Simulation summary

Crystal; Space group; Case; Method; Shortest Mg-F distance (among the unstrained crystal's neighbours, at the highest stress) [Å]; Longest Mg-F distance (among the unstrained crystal's neighbours, at the highest stress) [Å]
MgF₂; P4₂/mnm; rutile-type, [010] shear of (001) planes, otherwise stress-free; r²SCAN; 1.94; 2.11